{"formula": "diffusive transport of aluminum along the Σ3[11̄0](112) symmetric tilt GB in copper (fcc)", "xc": "r2SCAN meta-GGA", "remark": "this method missed its lab check", "energy difference between substitutional Al and the most stable state of Al there [eV]": 0.00, "excess energy of the Al_Cu–V_Cu defect complex over the most favorable Al state there [eV]": 0.82, "ΔE of the Al interstitial or interstitialcy vs. the most stable Al configuration there [eV]": 1.26}
{"formula": "Al diffusion along the bcc Mo Σ3[11̄0](112) STGB", "xc": "DFT (PBEsol)", "remark": "the same calculation in r2SCAN missed its lab check", "energy difference between substitutional Al and the most stable state of Al there [eV]": 0.00, "excess energy of the Al_Mo–V_Mo defect complex over the most favorable Al state there [eV]": 2.56}